formula, space group, system, method, remark, result
Mn6CoAl, P4/mmm, -, PBEsol, doubtful, mean density of states in a window of roughly ±0.2 eV centred on EF 1.140 states/eV per atom; spin polarization near the Fermi level 28.27 %; maximum local spin moment 1.936 μ_B; magnetocrystalline anisotropy energy (positive for an easy axis) 0.009 meV atom⁻¹; magnetocrystalline anisotropy constant K (K > 0 for an easy axis) 0.137 MJ/m³; element-resolved orbital moment for the most magnetic element 0.010 μ_B
In3Al2N4Sb, R3m, -, mTASK, -, mean density of states in a window of roughly ±0.2 eV centred on EF 0.097 states/eV per atom
Hf2Ir5Mn, Amm2, -, vdW-DF-cx, -, mean density of states in a window of roughly ±0.2 eV centred on EF 0.713 states/eV per atom; spin polarization near the Fermi level -0.27 %; maximum local spin moment 3.180 μ_B
zeta′-Au5Sn, -, -, LDA, -, mean density of states in a window of roughly ±0.2 eV centred on EF 0.287 states/eV per atom
KRuO3, Pm-3m, -, HSE06, -, mean density of states in a window of roughly ±0.2 eV centred on EF 0.581 states/eV per atom; G_VRH 93.16 GPa; modulus of elasticity (Hill average) 242.3 GPa; elastic modulus C11 299.9 GPa; elastic modulus C12 153.4 GPa; elastic modulus C44 109.4 GPa
ScPb, Pnma, -, r²SCAN+SOC, -, mean density of states in a window of roughly ±0.2 eV centred on EF 0.678 states/eV per atom
Sr3BiO6, R-3, -1% uniaxial strain along [0001], OFR2, "doubtful: the average over energy may be far from the value at the Fermi level itself, and can even change the other way", mean density of states in a window of roughly ±0.2 eV centred on EF 1.246 states/eV per atom
BaTaO3, Pm-3m, on the lattice of BaPuO3, PBEsol, -, mean density of states in a window of roughly ±0.2 eV centred on EF 0.308 states/eV per atom
Hf2FeIn, P4/mmm, -, HSE06, -, mean density of states in a window of roughly ±0.2 eV centred on EF 0.526 states/eV per atom; G_VRH 61.89 GPa; modulus of elasticity (Hill average) 159.2 GPa; elastic modulus C11 277.0 GPa; elastic modulus C12 44.09 GPa; elastic modulus C13 73.63 GPa
Nb4LiAlC2, P-6m2, -, BLYP, -, mean density of states in a window of roughly ±0.2 eV centred on EF 0.569 states/eV per atom
Ta2RuCo3, R-3m, -, PBEsol, -, mean density of states in a window of roughly ±0.2 eV centred on EF 1.474 states/eV per atom
CaLaPd2As2, P-3m1, -, HSE06, -, mean density of states in a window of roughly ±0.2 eV centred on EF 0.195 states/eV per atom
Ag3RhCo6, P3m1, -, r²SCAN, -, mean density of states in a window of roughly ±0.2 eV centred on EF 0.654 states/eV per atom; spin polarization near the Fermi level -53.63 %; maximum local spin moment 2.018 μ_B
VCu3, Pm-3m, -, r²SCAN+rVV10, -, mean density of states in a window of roughly ±0.2 eV centred on EF 0.530 states/eV per atom; mean Fermi velocity ⟨vF⟩ 3.895 10⁵ m/s; spin polarization near the Fermi level -9.28 %; maximum local spin moment 2.332 μ_B
HfNbMn2, P4/mmm, -, PBEsol+SOC, -, mean density of states in a window of roughly ±0.2 eV centred on EF 0.805 states/eV per atom; maximum local spin moment 0.261 μ_B; maximum absolute site-resolved orbital moment m_orb 0.006 μ_B
InBi, P4/mmm, at 4 GPa, HSE06, -, mean density of states in a window of roughly ±0.2 eV centred on EF 0.474 states/eV per atom
W6PtRh, P4/mmm, -2% uniaxial strain along [001], MS0, -, mean density of states in a window of roughly ±0.2 eV centred on EF 0.860 states/eV per atom
Sc2InSe, R-3m, -, OFR2, -, mean density of states in a window of roughly ±0.2 eV centred on EF 0.554 states/eV per atom; mean Fermi velocity ⟨vF⟩ 3.846 10⁵ m/s
Ta4Mo3Ir, Pmmm, +0.8% biaxial strain in the (001) plane, HSE06, -, mean density of states in a window of roughly ±0.2 eV centred on EF 0.471 states/eV per atom; ΔE vs. the undeformed cell 2.732 meV atom⁻¹; mean biaxial stress (tension positive) 2.986 GPa
MnRhCoSi, F-43m, -, LDA, -, mean density of states in a window of roughly ±0.2 eV centred on EF 0.407 states/eV per atom; mean Fermi velocity ⟨vF⟩ 4.341 10⁵ m/s; spin polarization near the Fermi level 28.87 %; maximum local spin moment 3.136 μ_B; magnetocrystalline anisotropy energy (positive for an easy axis) 0.000 meV atom⁻¹; magnetocrystalline anisotropy constant K (K > 0 for an easy axis) 0.000 MJ/m³
RuPdNi2B2, Fmm2, -1.6% biaxial strain in the (010) plane, optB88-vdW, "doubtful: the average over energy may be far from the value at the Fermi level itself, and can even change the other way", mean density of states in a window of roughly ±0.2 eV centred on EF 0.465 states/eV per atom
B11 TiCu, -, -, LDA, -, mean density of states in a window of roughly ±0.2 eV centred on EF 0.622 states/eV per atom; mean Fermi velocity ⟨vF⟩ 3.853 10⁵ m/s
HfIr, P4/mmm, -, WC+SOC, -, mean density of states in a window of roughly ±0.2 eV centred on EF 0.774 states/eV per atom; mean Fermi velocity ⟨vF⟩ 4.978 10⁵ m/s
Ti2AlN MAX phase, -, "+1.6% uniaxial strain along [0001], other dimensions held", BEEF-vdW, -, mean density of states in a window of roughly ±0.2 eV centred on EF 0.488 states/eV per atom